## bismuth orthoborate [P21/c]
r²SCAN results
formation energy: -1.98 eV/atom

## Ag2WO4 [P-1]
r²SCAN results
formation energy: -1.42 eV/atom
expt.: Ag2WO4 (phase not stated): formation enthalpy = -965.71 kJ/mol

## BaIn2Te2S2 [Cccm]
r2SCAN+rVV10 results
formation energy: -1.10 eV/atom

## Bi12SnO20 [I23]
HSE results
formation energy: -1.15 eV/atom